Calculated properties

| Compound | Space group | Case | Theory | Remark | Result |
|---|---|---|---|---|---|
| Zn2SnO4 (P4122) with In on 3.12% of the Zn sites (7.7×10²⁰ cm⁻³) | - | periodic array of neutral dopants, site beside 6 O, at the undoped r2SCAN lattice, site symmetry 2, no spin-orbit coupling | DFT (r2SCAN) | not checked against measurements | computed undoped host band gap 2.006 eV |
| aqueous conversion of [Sn(C2H3O2)2(OH)2(H2O)2] (octahedral, singlet, ligand bound by 2 carboxyl O) to [Sn(C2H3O2)2(OH)2] (octahedral, singlet, ligand bound by 4 carboxyl O) | - | balanced by liquid water; ligand, in any protonation state: acetate | ωB97M-V/SMD//B3LYP-D4 with no outer waters | not checked against measurements | standard Gibbs energy difference (products − reactants) at 25 °C -9.9 kJ mol⁻¹ |
| B1 magnesia | - | Li-on-Mg substitution (Li(Mg)), charge 0, spin 1/2, about C4v symmetry, nucleus: O with 5 Mg at 2.14 to 2.21 Å and 1 Li at 2.30 Å, with the most spin | PBEsol on HSE06 geometries | HSE06, which gave the structure, may spread the hole too far | isotropic part of the ¹⁷O hyperfine tensor -14.8 MHz; ¹⁷O dipolar hyperfine coupling T (A∥ = a_iso + 2T) -48.0 MHz; e²qQ/h for ¹⁷O -5.84 MHz; atomic spin population (Voronoi partitioning) 0.325 electrons |
| short-circuited metal-insulator-metal stack (metal: Mo(110), insulator: wurtzite Al0.67Sc0.33N(0001)) | - | 8 cation planes thick, ordered alloy with zigzag chains of the rarer cation, bcc Mo strained to fit the film, single domain, with In in place of all the outermost cations at its top interface, polarized away from the top interface | RPBE on r2SCAN+rVV10 geometries | not checked against measurements; an interface reacted | top-interface n-type SBH change from its stoichiometric value 0.37 eV |
| the reaction HCHO* → CH2* + O* on Al/Ru-terminated RuAl(110) | - | - | RPBE//rev-vdW-DF2 | not checked against measurements | surface reaction energy ΔE, each adsorbate in its own cell -0.67 eV |
| aqueous GeF3-OGe(OH)3 + H2O2 reaction (Ge–O cleaved, etchant O–O bond preserved, GeO2 cluster model) | - | 1 M etchant, 3 more waters treated explicitly, associative channel | ωB97M-V/SMD//B3LYP-D4 | this method missed its lab check | gas-phase electronic term ΔE‡_gas of the Gibbs energy of activation at 25 °C 86.6 kJ mol⁻¹; continuum solvation contribution to the Gibbs energy of activation at 25 °C -35.8 kJ mol⁻¹; zero-point component ΔE_ZPE of the Gibbs activation energy at 25 °C -3.8 kJ mol⁻¹; thermal enthalpy correction to ΔG‡ (excluding ZPE) at 25 °C -0.5 kJ mol⁻¹; contribution of the entropy of activation to ΔG‡ at 25 °C (−TΔS‡) 0.1 kJ mol⁻¹ |
| hydroxyl-covered monoclinic HfO2(001) with 7.6 bridged OH groups per nm² | - | band of the antisymmetric Hf-O stretch of O bonded to three Hf (mixed with the bend of OH bonded to three Hf; antisymmetric Hf-O stretch of OH bonded to two Hf; the 2nd highest in wavenumber of 3 such; one mode per cell) at the reacting site after the step O-H* + HfCl4 → O-HfCl3* + HCl, computational cell 1.1 nm² in area | rev-vdW-DF2 | the product may have lower forms | d_avg of the bonds involved in the stretching mode 2.048 Å |
| antiparallel bilayer of GaSe-type AlSe on HfSe2 with its upper layer shifted 5/12 of the cell's long diagonal from AbC CbbC stacking | - | sites lettered bottom to top, anions in capitals, strained to a common lattice, AbC AccA at 1/3 | r2SCAN+rVV10 | not checked against measurements | energy relative to AbC AccA stacking 9.15 meV per unit cell; interlayer spacing d (between the facing atomic planes) 3.306 Å; potential step ΔV (upper minus lower vacuum) 74.5 mV |
| near-interface V_Ge at SiO2/relaxed Si0.25Ge0.75(001) | - | Si0.25Ge0.75 side of interface 2, d = 6.1 Å, NN = 3 Ge + 1 Si | hybrid DFT (HSE06) | one site in one model | M_tot (spin) for charge state -3 1 μB; shortest Si-Ge internuclear distance across the vacancy with the defect in charge state -3 3.18 Å; highest Hirshfeld atomic spin density, on Ge, q = -3 0.21 μB |
| α-quartz SiO2(0001) slab at a geminal hydroxyl coverage of 9.7 OH/nm² | - | etch step (*O)2SiF(OH) + HF(g) + NH3(g) → (*O)2SiF2 + H2O(g) + NH3(g) (HF replacing OH, with NH3 as the proton's relay), simulation box with 1.44 nm² in-plane area | RPBE//r2SCAN+rVV10 | r2SCAN+rVV10 missed its lab check on barriers; a higher saddle may lie on the way; a proton is already shared or passed in the adsorbed state; the saddle covers only a later part of the step; the saddle may be that of another motion | barrier height ΔE‡ above the adsorbed pre-reaction complex 0.87 eV |
| AlF3 | - | recoiling Al atom, α-AlF3 structure, bonded to 6 F, 176-atom cell at 0 K, kicked about 3° off [10-10], 40° from pointing at a bonded neighbour, on a line that passes 1.1 Å from the F atom 1.4 Å ahead, one trajectory after a recoil of 81 eV | r2SCAN molecular dynamics | - | time to peak potential energy 78.1 fs; distance between the recoiling atom and its original site at the time of maximum PE 6.61 Å; shortest Al-Al interatomic distance in the supercell during the trajectory 2.15 Å; Al–F distance of closest approach in the simulation cell 1.13 Å; shortest F-F interatomic distance in the supercell during the trajectory 1.61 Å |
| oxidation of SiH(SiH3)2-SiH3 (a cluster analogue of silicon) at its Si-Si linkage by H2O2 plus HCl in aqueous media | - | extra explicit H2O: 3, etchant: 1 M and preassociated, oxidation: single-step | ωB97M-V/C-PCM//B3LYP-D4 | this method missed its lab check; another saddle is lower in this method | common logarithm of the transition-state theory (TST) rate per bond per second with 1 molar pre-associated etchant at 25 °C -14.2 |
| diffusion of B along the (10-11)[1-210] symmetric tilt GB in hcp Ru | - | - | RPBE | the same calculation in r2SCAN missed its lab check | segregation energy referenced to the solute's lowest-energy site in bulk Ru (negative values favor segregation) -0.47 eV |
| amorphous phase of In-Ga-Zn-O with 3:2:1 cation stoichiometry | - | Ga atom (bonded to 4 O at 1.83 to 1.95 Å), undefected host, quenched structure no. 8 | HSE06 on r2SCAN geometries | such values missed their lab check; a learned potential made the glass | C_Q(⁷¹Ga) 24.7 MHz |
| amorphous Ga-Zn oxide (Ga:Zn = 5:1) | - | O atom (bonded to 3 Ga; 2.85 Å from the defect) at an O vacancy (charge 0; the missing O was bonded to 3 Ga; nearest metals Ga at 1.4 Å, Ga at 1.6 Å, Ga at 2.0 Å, Ga at 2.8 Å and Zn at 3.1 Å) | DFT (r2SCAN) | such values missed their lab check; a learned potential made the glass | nuclear quadrupole coupling constant C_Q of ¹⁷O 3.78 MHz; asymmetry ηQ of the quadrupole coupling tensor 0.46 |
| As2Se3 in non-crystalline form | - | one CH4 molecule, at the minimum-energy site of one simulation cell, centre 2.57 Å from the closest atom of the guest-free glass, closest contact H···Se = 2.80 Å | r2SCAN+rVV10 | not checked against measurements; a learned potential made the glass | energy of solution from the gas phase (negative if energetically favourable) -0.06 eV; zero-point vibrational energy (ZPVE) correction to the solution energy 0.05 eV |
| amorphous In-Ga-Zn oxide (In:Ga:Zn = 2:1:1) | - | O atom (neighbours Zn at 1.98 Å (which has 5 O), In at 2.07 Å (6 O), In at 2.08 Å (4 O); 2.6 Å from the defect) at an O vacancy with one H 3.4 Å away (charge 0; as H on metal; the missing O was bonded to 3 In and 1 Zn; the metals nearest to the vacant site are Ga at 1.7 Å, In at 1.8 Å, In at 2.3 Å, Zn at 2.9 Å and In at 3.6 Å) | DFT (r2SCAN) | not checked against measurements; a learned potential made the glass; this form is never the stable one in HSE06 | oxygen-17 isotropic hyperfine coupling (HFC) -49.0 MHz; principal ¹⁷O hyperfine coupling constant of smallest magnitude -36.7 MHz; ¹⁷O hyperfine coupling Ayy (intermediate-magnitude principal value) -37.4 MHz; ¹⁷O hyperfine tensor eigenvalue of greatest magnitude -73.0 MHz |
| a Si dangling bond (backed by two C and one N) with added NH2 near the interface of nitrided SiO2 on 4H-SiC(11-20) | - | 0.7 Å into the 4H-SiC from interface 2 | hybrid DFT (HSE06) | one site in one model; shallow levels aren't counted; a lower structure may be missing; its depth differs with its charge | energetically favored charge state across the whole 4H-SiC bandgap 0.00 e |
| indium(III) phosphide | F-43m, cubic | Ga_In substitutional defect at a 90° Shockley partial with P core, Burgers vector 1/6⟨112⟩, line along ⟨110⟩, glide plane (111), core structure: glide set, with the double-period reconstruction, one defect per 16.7 Å of line | DFT (r2SCAN) | this method missed its lab check in Si | defect–dislocation binding energy for q = 0, positive for attraction 0.19 eV |
| MgCp2 adsorbed on bare In0.5Ga0.5As(110) | - | adsorbed as the whole molecule, 0.69 per square nanometre | ωB97M-V//r2SCAN+rVV10 | the same calculation in r2SCAN+rVV10 missed its lab check; partly dissociated, with a bond stretched by over 18%; the alloy is an ordered stand-in | adsorption energy, negative when adsorption is favourable -1.14 eV |
| bare Mo(110) | - | band of the C-H stretch of CH3 bonded to C (the lower in wavenumber of 2 such; one mode per cell) at the reacting site before the step Et* → CH2=CH2* + H* (earlier: Et is adsorbed alone), 1.1 nm² cell | r2SCAN+rVV10 | not checked against measurements | IR intensity per cell with the field normal to the surface 10 km/mol |
| SiH4 adsorbed on Si-terminated Mo3Si(110) precovered with 8.9 Si per nm² | - | 1.35 nm² cell | r2SCAN+rVV10//rev-vdW-DF2 | the same calculation in rev-vdW-DF2 missed its lab check on clean surfaces; it binds differently on the clean surface | ΔE_ads relative to the clean surface (positive = weaker adsorption) 1.25 eV |
| underdense amorphous InGaZnO4 of density 4.75 g/cm³ | - | In atom (neighbours O at 2.11, 2.21, 2.23, 2.24 and 2.26 Å; nearest metal Zn at 2.96 Å; 1.99 Å from the defect) at an O vacancy holding one H (charge 0; as H on metal; the missing O was bonded to 3 In; nearest metals In at 1.8 Å, In at 2.0 Å, In at 2.2 Å, Zn at 3.1 Å and Zn at 3.3 Å) | DFT (r2SCAN) | a learned potential made the glass; it may ionize in a larger cell; this form is never the stable one in HSE06 | s-orbital spin population in the atom's PAW sphere 0.051 electrons; p-orbital spin population in the atom's PAW sphere 0.037 electrons; nd↑ − nd↓ in the atom's PAW sphere 0.011 electrons |
| CH4 adsorbed on Al/Co-terminated CoAl(110) precovered with 4.4 AlCl per nm² | - | 0.91 nm² cell | rev-vdW-DF2 | this method missed its lab check on clean surfaces; the program warned about an electronic state | surface binding energy of the adsorbate, Eb (negative if bound) -0.22 eV; ΔE_ads relative to the clean surface (positive = weaker adsorption) -0.10 eV |
| bare W(110) slab | - | C atom (bonded to 3 H and C; C-C 1.53 Å; one of 2 alike) of intact adsorbed AlEt3, adsorbed at an areal density of 0.88/nm² | PBEsol ΔSCF on r2SCAN+rVV10 geometries | its lab check passed, but had no case like this; at best metastable, as a reacted form is lower | EB(C 1s) (EF = 0, calibrated to one experimental line) 284.63 eV |
| amorphous oxide of Ga and Zn in the atomic ratio 1:2 | - | Zn atom (bonded to 4 O; 2.38 Å from the defect) at interstitial H (charge +1; as a hydroxyl; nearest metals Zn at 2.4 Å, Zn at 2.5 Å, Zn at 2.6 Å, Zn at 3.2 Å and Zn at 3.2 Å) | LAK on r2SCAN geometries | such values missed their lab check; a learned potential made the glass | C_Q(⁶⁷Zn) 21.4 MHz |
| N vacancy near the interface of SiO2 on Si3N4 (model 2) | - | 1.2 Å from interface 2 in a-Si3N4, coordinated by 3 Si | DFT (r2SCAN) | one site in one model; the defect moves or rebonds away from this site; the same calculation in HSE06 missed its lab check | Hubbard U of the defect level, U_eff, with q = 0 as the middle charge state -1.23 eV |
| bare bixbyite In2O3(111) | - | surface In atom (bonded to 5 O, and to Cl of the adsorbate; 0.9 Å below the adsorbate-free surface's top heavy atom; one of 2 alike) beside reacted Cl2 (split into Cl (on O) and Cl (on In)), coverage 0.56 per nm² | r2SCAN ΔSCF on r2SCAN+rVV10 geometries | its lab check passed, but had no case like this; its calibration, in a metal, may not carry over; other products may be lower | EB(In 3d5/2) (adsorbate-free surface E_vac = 0, calibrated to one experimental line) 449.60 eV |
| protonolysis reaction SnCl4 + (CH3)3CNH2 → Sn((CH3)3CNH)Cl3 + HCl in the gas phase | - | - | r2SCAN-D4//ωB97X-D3(BJ) | the same calculation in ωB97M-V missed its lab check on activation energies; the saddle lies below the separated products | Δ‡H at 298 K (singlet PES, referenced to separated reactants) 24.6 kJ mol⁻¹ |
| β-Si3N4(0001) surface terminated with 6.0 NH2 and 6.0 NH per nm² | - | band of the Si-N stretch of NH2 bonded to Si (mixed with the motion of the slab's own bonds; 2 modes per cell) at the reacting site after the step N-H* + Ru(EtCp)(dmpd) → N-Ru(EtCp)* + Hdmpd (dmpd = 2,4-dimethylpentadienyl), computational cell 1.5 nm² in area | DFT (PBEsol) | such values missed their lab check in r2SCAN+rVV10; the product may have lower forms | harmonic vibrational frequency (intensity-weighted average) 851 cm-1 |
| the reaction Ti(CH3CH(CH3)O)* → Ti(CH3CH(CH2)O)* + H* on Si/Ti-terminated C54-TiSi2(131) (axes a < b < c) | - | - | harmonic transition-state theory on rev-vdW-DF2 | this method missed its lab check on barriers; the barrier may be too low, as DFT didn't follow the whole path | log10 of the rate constant of the forward reaction in s⁻¹ at 200 °C 7.6; log10 of the rate constant of the forward reaction in s⁻¹ at 300 °C 8.4; log10 of the rate constant of the forward reaction in s⁻¹ at 400 °C 9.0; base-10 logarithm of the per-site reverse rate constant in s⁻¹ at 300 °C and unit coverages 10.6 |
| P42/nmc tetragonal HfO2, Ba on 6.25% of cation sites, compensating O vacancies on 3.12% of O sites | - | film constrained in plane to the (001) net of the polar phase, biaxially strained by -2%, own lowest-energy orientation, alloy modeled by one Hf30Ba2O62 SQS | DFT (r2SCAN) | the same calculation in r2SCAN+rVV10 missed its lab check; the tetragonal cell is distorted, and is tetragonal only on average | energy relative to the polar orthorhombic Pca2_1 film 9.1 meV per formula unit |